{"formula": "an extra Li atom in amorphous SnO2", "case": "charge +1, mean over cells", "xc": "r²SCAN", "remark": "a learned potential made the glass", "Bader net charge qB of Li at the top of the migration barrier [e]": 0.88, "total magnetization at the diffusion saddle point [μB]": 0, "nearest-neighbour distance of Li at the migration saddle point [Å]": 1.73, "glass strain energy at the top of the migration barrier [eV]": 1.02}
{"formula": "the reaction Al(C2H5)3* → Al(C2H5)2* + C2H5* on Al/Ir-terminated IrAl(110)", "xc": "r²SCAN+rVV10//rev-vdW-DF2", "remark": "this method puts whole depositions too far uphill; a bond is so stretched that an adsorbate may be little more than its pieces", "reaction energy for separately adsorbed reactants and products [eV]": -0.59}